Calculated properties

tetragonal ruthenium monosilicide (RuSi) [P4/nmm, #129] | r2SCAN+rVV10 | net spin moment: 0.00 Bohr magnetons per atom
orthorhombic PtSiS [Pca21, #29] | r2SCAN+rVV10 | K0: 162 GPa
orthorhombic Al12La11O35 [Amm2, #38] | r2SCAN meta-GGA | ΔHf: -3.50 eV/atom
monoclinic Al2SiO5 [C2/c, #15], (10-1) slab | r2SCAN meta-GGA | IP: 7.28 eV